Crystal, System, Method, Remark, Energy of the crystal that it was cut from relative to the bulk monoclinic (P21/c) phase [meV per cation]
free-standing (112) slab of tetragonal (P42/nmc) ZrO2 with 8 cation layers, "(a, b, c) = (3.6, 3.6, 5.2) Å for indexing, 2:1 Cl-for-O exchange on both faces, 1 O replaced per face per 37 Å² cell", r2SCAN+rVV10, not checked against measurements, 60.9
a free-standing (201) film of 3 cation layers cut from antipolar orthorhombic (Pbca) HfO2, "indexed on a 10.0 × 5.2 × 5.0 Å cell, bare", r2SCAN+rVV10, not checked against measurements, 24.0
free-standing (112) slab of tetragonal (P42/nmc) Hf0.5Zr0.5O2 with 5 cation layers, "orientation given in the axes of a 3.6 × 3.6 × 5.2 Å cell, Hf planes alternating with Zr planes, both faces clean", one-shot HSE06 on r2SCAN+rVV10 orbitals and geometries, not checked against measurements, 125.9